DFT results

According to r²SCAN, an In atom (neighbours O at 2.16, 2.20, 2.34, 2.44 and 2.47 Å; nearest metal Ga at 3.06 Å; 2.06 Å from the defect) with the most spin in its sphere at an O vacancy (charge +1; the missing O was bonded to 1 In and 3 Zn; nearest metals In at 2.1 Å, Zn at 2.1 Å, Zn at 2.4 Å, Zn at 3.0 Å and Zn at 3.1 Å) in low-density amorphous InGaZnO4 (4.75 g/cm³) (remark: not checked against measurements; a learned potential made the glass; it may ionize in a larger cell; this method's Ga and In couplings were 30 to 70% too small in two measured radicals; the isotropic part lacks core polarization; this form is never the stable one in HSE06) has a ¹¹⁵In hyperfine tensor average (Axx + Ayy + Azz)/3 of 4854 MHz, a ¹¹⁵In hyperfine coupling tensor principal component (smallest in magnitude) of 4803 MHz, an intermediate-magnitude principal value of the ¹¹⁵In hyperfine tensor of 4805 MHz and a ¹¹⁵In hyperfine coupling tensor principal component (largest in magnitude) of 4953 MHz.